Q: What does r2SCAN+rVV10 give for a neutral Te atom on Si's site in Si(001)-(2×1):H at an in-plane strain of −1.5% (2.29 nm² cell)?
A: The average length of the Te–host bonds in the ninth atomic layer is 2.65 Å and the average Te–host bond length in the top atomic layer with the site's H removed is 2.63 Å.

Task: estimate the HSE06 on r2SCAN geometries result for a Ga atom (neighbours O at 1.84, 1.88, 1.96, 1.96 and 2.02 Å; nearest metal Ga at 2.97 Å; 2.41 Å from the defect) at interstitial H (charge +1; as a hydroxyl; nearest metals Ga at 2.4 Å, Ga at 2.4 Å, Ga at 2.5 Å, Ga at 2.5 Å and Ga at 2.6 Å) in Ga2O3 in the amorphous phase (remark: such values missed their lab check; a learned potential made the glass).
Answer: ⁷¹Ga NMR quadrupolar coupling parameter C_Q 16.5 MHz and EFG asymmetry parameter η 0.65